Calculated properties

| compound | symmetry | case | theory | remark | ¹⁷⁷Hf A-tensor eigenvalue of smallest magnitude [MHz] | ¹⁷⁷Hf HFC principal value Aii (second largest in magnitude) [MHz] | principal component of A(¹⁷⁷Hf) with the largest absolute value [MHz] |
|---|---|---|---|---|---|---|---|
| monoclinic HfO2 | P21/c | (W_Hf–S_O) defect complex, charge -1, spin 3/2, on the O site with 3 Hf at a mean 2.08 Å, about C1 symmetry, nucleus: Hf with 6 O at 2.09 to 2.21 Å and 1 S at 2.40 Å, 4.39 Å from the atom with the most spin | HSE06 hybrid DFT | hardly checked against measurements for such a metal; the isotropic part lacks core polarization | 8.00 | 8.44 | 9.84 |
| ordered Hf0.5Zr0.5O2 | Pc | (Ta_Hf–Al_Hf) defect complex, polar orthorhombic phase, Hf and Zr in alternate (001) planes, charge +1, spin 1/2, about C1 symmetry, nucleus: Hf with 7 O at 2.02 to 2.47 Å, 2.47 Å from the atom with the most spin | HSE06 hybrid DFT | the isotropic part lacks core polarization | -8.60 | -9.25 | -9.52 |